compound & space group & case & theory & remark & result \\
\hline
gas-phase reaction SiCl4 + NH3 → SiCl3(NH2) + HCl & - & - & transition-state theory on ωB97M(2)//PBE0-D3(BJ) & not checked against measurements; the barrier from the reactants' complex may be much higher & log10 of the reaction frequency per molecule (s⁻¹) in 100 Pa of co-reactant at 200 °C -5.7; log10 of the reaction frequency per molecule (s⁻¹) in 100 Pa of co-reactant at 300 °C -4.2; log10 of the reaction frequency per molecule (s⁻¹) in 100 Pa of co-reactant at 400 °C -3.1 \\
ordered Hf₀.₅Zr₀.₅O₂ & Pc & Si-on-Hf substitution adjacent to the O self-interstitial, chemically ordered alloy, most stable configuration at every charge state & HSE06 & not checked against measurements & defect relaxation volume for q = 0 4.2 Å^3; strain derivative of the formation energy in charge state 0 under tensile biaxial strain in the (001) plane -199 meV/%; strain coefficient of the formation energy for uniaxial stress along [100], tension positive, charge state q = 0 -50 meV/% \\
quartz (SiO₂) & P3₂21 & Hg-on-Si substitution, net magnetization 1 μB (q = +1), 0 μB (q = 0) & HSE06 & it has rearranged away from the named sites; the same atoms are lower as another defect; such values missed their lab check & energy released on relaxing charge state +1 from the equilibrium geometry of charge state 0 to its own 0.83 eV; electron–phonon coupling strength (Huang–Rhys factor) in charge state +1, from the geometry of charge state 0 21; effective phonon energy at charge +1, +1/0 configuration coordinate 27 meV; energy released on relaxing charge state 0 from the equilibrium geometry of charge state +1 to its own 1.06 eV; electron–phonon coupling strength (Huang–Rhys factor) in charge state 0, from the geometry of charge state +1 25; effective phonon energy at charge 0, +1/0 configuration coordinate 33 meV \\
BH₃ adsorbed on the clean Cu(111) surface & - & intact molecule, surface coverage 1.14 nm^-2 & vdW-DF2 & the same calculation in r2SCAN+rVV10 missed its lab check & adsorption energy relative to ½ B₂H₆ 0.13 eV \\
gaseous B(SiCl3)Cl2 & - & name: dichloro(trichlorosilyl)borane & binary-encounter-Bethe (BEB) theory on Hartree-Fock orbitals with an ωB97M-V threshold & not checked against measurements & Maxwellian electron-impact ionization rate coefficient at Te = 2 eV 2.3e-16 m³/s; Maxwellian electron-impact ionization rate coefficient at Te = 3 eV 2.5e-15 m³/s; Maxwellian electron-impact ionization rate coefficient at Te = 5 eV 2e-14 m³/s; Maxwellian electron-impact ionization rate coefficient at Te = 10 eV 1.2e-13 m³/s \\
aqueous cleavage of the Si-O bond of SiF2-O in the ring SiF2O(SiH2O)2 (a cluster model of strained SiO2) by water (helped by H3PO4) & - & 3 additional explicit H₂O, etchant at 1 mol L⁻¹, associative reaction path & ωB97M-V/C-PCM//B3LYP-D4 & this method missed its lab check; the change with temperature is unreliable & per-bond log10 TST rate (rate in s⁻¹) for 1 M etchant at T = 80 °C 3.4; per-bond log10 TST rate (rate in s⁻¹) for 1 M etchant at T = 160 °C 3.2 \\
Ga₂O₃ in the amorphous phase & - & O atom (bonded to 3 Ga; 2.95 Å from the defect) at an O vacancy holding two H (charge +2; as one H on metal and a hydroxyl; the missing O was bonded to 3 Ga; nearest metals Ga at 1.8 Å, Ga at 1.8 Å, Ga at 2.6 Å, Ga at 3.1 Å and Ga at 3.5 Å) & r2SCAN & not checked against measurements; a learned potential made the glass; without the cell's charged background, about 0.2 eV higher per unit of positive charge; with the core hole its sign may differ & initial-state oxygen 1s core-electron binding energy minus its mean value in the film without defects -0.10 eV; defect-induced initial-state shift in the O 1s binding energy of the same atom 0.07 eV \\
wurtzite-type Al₀.₆₇Sc₀.₃₃N containing O at 6.25% of anion sites and charge-balancing cation vacancies at 2.08% of cation sites & - & fully relaxed, one Al₃₁Sc₁₆N₄₅O₃ SQS, uniform switching through the layered hexagonal (P6_3/mmc) structure & r²SCAN+rVV10 & this method missed its lab check; real films switch at far lower fields & intrinsic coercive field from the maximum slope of the switching path, forward 13.2 MV/cm; theoretical intrinsic coercivity from the steepest slope of the polarization-reversal path, backward 12.9 MV/cm \\